DFT results

Fe3In in Fm-3m by PBEsol → lowest optical-branch frequency at the BZ center (negative for an imaginary mode) 173.9 cm^-1
Ti4SiC2N3 in R3m by PET-OMat-S (machine-learned potential) → lowest optical-branch frequency at the BZ center (negative for an imaginary mode) 126.3 cm^-1
Cu3Pb in I4/mmm, #139 by PET-OMat-S (machine-learned potential) → lowest optical-branch frequency at the BZ center (negative for an imaginary mode) 74.75 cm^-1
Sc4In3N7 in I4mm, #107 by PET-OMat-S+D3(BJ) (machine-learned potential) → lowest optical-branch frequency at the BZ center (negative for an imaginary mode) 77.22 cm^-1
HfMnRhNi in F-43m by PET-OMat-S (machine-learned potential) → lowest optical-branch frequency at the BZ center (negative for an imaginary mode) 125.2 cm^-1
Ag2CuGa2 in I4mm, #107 by PBEsol → lowest optical-branch frequency at the BZ center (negative for an imaginary mode) 80.09 cm^-1
SiO2 in P21/c by PBEsol → lowest optical-branch frequency at the BZ center (negative for an imaginary mode) 20.84 cm^-1, direction-averaged optical dielectric constant 2.469, directionally averaged long-wavelength refractive index 1.571 [experimental value: SiO2 (amorphous): electronic permittivity = 2.13 (293 K, square of refractive index); SiO2 (quartz): refractive index = 1.544 (at 589 nm, single tabulated index)]
Mo6RhPd in Pm-3, #200 by PBEsol → lowest optical-branch frequency at the BZ center (negative for an imaginary mode) 110.9 cm^-1
Cs3RbK2As2 in P3m1, #156 by PET-MAD-S 1.6 (machine-learned potential) → lowest optical-branch frequency at the BZ center (negative for an imaginary mode) 36.02 cm^-1
NbAgGe2 in P4/nmm by PBEsol → lowest optical-branch frequency at the BZ center (negative for an imaginary mode) 58.99 cm^-1
LiNbIrAl in F-43m by optB86b-vdW → lowest optical-branch frequency at the BZ center (negative for an imaginary mode) 194.8 cm^-1
V7Ru in I4/mmm, #139 by MACE-MPA-0 (machine-learned potential) → lowest optical-branch frequency at the BZ center (negative for an imaginary mode) 157.8 cm^-1